| crystal | symmetry | functional | remark | result |
|---|---|---|---|---|
| Ba₂CaAl₂P₄ | No. 12 | DFT-r2SCAN | doubtful | hole conductivity effective mass (directional harmonic mean) 0.791 m0 |
| Li2InGaS4 | I-4 | mTASK | - | hole conductivity effective mass (directional harmonic mean) 0.789 m0 |
| TiGeTe4 | Cmc21 | r2SCAN+D3(BJ) | - | hole conductivity effective mass (directional harmonic mean) 0.492 m0 |
| Al3GaPAs2Sb | P1 | DFT-HSE06 | - | hole conductivity effective mass (directional harmonic mean) 0.244 m0; ΔE_mix vs. I-4 Ga₄PAs₂Sb and I-4 Al₄PAs₂Sb 2.214 meV atom⁻¹ |
| Sc2GaAlN4 | C2/m | DFT-PBEsol | - | hole conductivity effective mass (directional harmonic mean) 0.597 m0; G_VRH 133.6 GPa; Young's modulus (Voigt–Reuss–Hill average) 334.8 GPa; Poisson's ratio (Hill) 0.253; polycrystalline longitudinal sound velocity 8.959 km s⁻¹ |
| InSeO₃F | No. 11 | r2SCAN+rVV10 | - | hole conductivity effective mass (directional harmonic mean) 1.420 m0 |
| TlLaCu₂Cl₆ | No. 148 | DFT-PBEsol | doubtful | hole conductivity effective mass (directional harmonic mean) 3.785 m0 |
| SrMg₂H₆ | No. 162 | DFT-r2SCAN | doubtful | hole conductivity effective mass (directional harmonic mean) 0.957 m0 |
| Pb₆Se₅Te | No. 12 | revTPSS | doubtful | hole conductivity effective mass (directional harmonic mean) 0.134 m0 |
| KClF₂ | No. 166 | DFT-HSE06 | doubtful | hole conductivity effective mass (directional harmonic mean) 3.625 m0 |
| La₅YC₃Se₃ | No. 8 | DFT-r2SCAN | doubtful | hole conductivity effective mass (directional harmonic mean) 1.482 m0 |
| AgAlSTe | No. 9 | DFT-r2SCAN | - | hole conductivity effective mass (directional harmonic mean) 0.419 m0; G_VRH 19.11 GPa; Young's modulus (Voigt–Reuss–Hill average) 51.49 GPa; Poisson's ratio (Hill) 0.347; polycrystalline longitudinal sound velocity 4.130 km s⁻¹; polycrystalline shear wave velocity 1.999 km s⁻¹ |